Simulation summary

* amorphous In-Ga-Zn oxide (In:Ga:Zn = 1:1:4), O atom (neighbours Ga at 1.87 Å (which has 4 O), Zn at 1.89 Å (4 O), Zn at 1.96 Å (3 O); 2.84 Å from the defect) at an O vacancy (charge +1; the missing O was bonded to 1 In and 2 Zn; nearest metals Zn at 1.8 Å, In at 1.9 Å, Zn at 1.9 Å, Zn at 2.9 Å and In at 3.0 Å): LAK on r²SCAN geometries (remark: not checked against measurements; a learned potential made the glass; this form is never the stable one in HSE06) Fermi contact coupling A_iso of ¹⁷O -29.0 MHz, oxygen-17 principal hyperfine parameter A of smallest magnitude -17.8 MHz, ¹⁷O HFC tensor principal value of intermediate magnitude -17.9 MHz, principal value of A(¹⁷O) with the largest magnitude -51.4 MHz